Simulation summary

| Formula | Case | Method | Remark | Result |
|---|---|---|---|---|
| gaseous CuCp2 | name: bis(cyclopentadienyl)copper | G0W0@ωB97X-D3(BJ)//ωB97X-D3(BJ) | not checked against measurements | binding energy of occupied level 25, counted from the highest, with levels of like energy grouped 17.3 eV; binding energy of occupied level 26, counted from the highest, with levels of like energy grouped 17.8 eV; binding energy of occupied level 27, counted from the highest, with levels of like energy grouped 22.2 eV; binding energy of occupied level 28, counted from the highest, with levels of like energy grouped 26.7 eV |
| gaseous La(iPrCp)2 | name: bis(isopropylcyclopentadienyl)lanthanum | G0W0@ωB97X-D3(BJ)//ωB97X-D3(BJ) | not checked against measurements | binding energy of occupied level 25, counted from the highest, with levels of like energy grouped 26.5 eV; binding energy of occupied level 26, counted from the highest, with levels of like energy grouped 26.8 eV |
| gaseous MoCl5(NiPr2) | name: pentachloro(diisopropylamido)molybdenum | G0W0@ωB97X-D3(BJ)//ωB97X-D3(BJ) | not checked against measurements; spin-contaminated | binding energy of occupied level 25, counted from the highest, with levels of like energy grouped 16.0 eV; binding energy of occupied level 26, counted from the highest, with levels of like energy grouped 16.3 eV; binding energy of occupied level 27, counted from the highest, with levels of like energy grouped 17.1 eV; binding energy of occupied level 28, counted from the highest, with levels of like energy grouped 18.9 eV; binding energy of occupied level 29, counted from the highest, with levels of like energy grouped 20.8 eV; binding energy of occupied level 30, counted from the highest, with levels of like energy grouped 23.0 eV |
| gaseous IrCp(thf) | name: (cyclopentadienyl)(tetrahydrofuran)iridium | G0W0@ωB97X-D3(BJ)//ωB97X-D3(BJ) | not checked against measurements; a ground state's spin is unsure | binding energy of occupied level 25, counted from the highest, with levels of like energy grouped 20.5 eV; binding energy of occupied level 26, counted from the highest, with levels of like energy grouped 20.5 eV; binding energy of occupied level 27, counted from the highest, with levels of like energy grouped 21.9 eV; binding energy of occupied level 28, counted from the highest, with levels of like energy grouped 24.5 eV; binding energy of occupied level 29, counted from the highest, with levels of like energy grouped 25.7 eV; binding energy of occupied level 30, counted from the highest, with levels of like energy grouped 26.3 eV |
| gaseous Mo(NtBu)2(NMe2)2 | name: bis(tert-butylimido)bis(dimethylamido)molybdenum | G0W0@ωB97X-D3(BJ)//ωB97X-D3(BJ) | not checked against measurements | binding energy of occupied level 25, counted from the highest, with levels of like energy grouped 26.8 eV |
| gaseous TaCl4(NC4H8) | name: tetrachloro(pyrrolidino)tantalum | G0W0@ωB97X-D3(BJ)//ωB97X-D3(BJ) | not checked against measurements | binding energy of occupied level 25, counted from the highest, with levels of like energy grouped 25.0 eV; binding energy of occupied level 26, counted from the highest, with levels of like energy grouped 28.8 eV |
| gaseous InCl2(NMe3) | name: dichloro(trimethylamine)indium | G0W0@ωB97X-D3(BJ)//ωB97X-D3(BJ) | not checked against measurements | binding energy of occupied level 25, counted from the highest, with levels of like energy grouped 30.0 eV |
| gaseous Ir(dmae)2 | name: bis(2-dimethylaminoethoxo)iridium | G0W0@ωB97X-D3(BJ)//ωB97X-D3(BJ) | not checked against measurements | binding energy of occupied level 25, counted from the highest, with levels of like energy grouped 20.9 eV; binding energy of occupied level 26, counted from the highest, with levels of like energy grouped 23.1 eV; binding energy of occupied level 27, counted from the highest, with levels of like energy grouped 23.5 eV; binding energy of occupied level 28, counted from the highest, with levels of like energy grouped 28.6 eV; binding energy of occupied level 29, counted from the highest, with levels of like energy grouped 29.3 eV; binding energy of occupied level 30, counted from the highest, with levels of like energy grouped 29.5 eV |